{"compound": "Bi2O2Te", "space_group": "I4/mmm", "system": "Ta_Bi, 1 in every 10 substituted", "method": "DFT-PBEsol", "unit-cell parameter a [Å]": 3.957, "lattice parameter c [Å]": 12.46, "average of the 4 shortest interatomic distances from the doping site [Å]": 1.974, "volumetric strain based on volume per atom [%]": -1.821}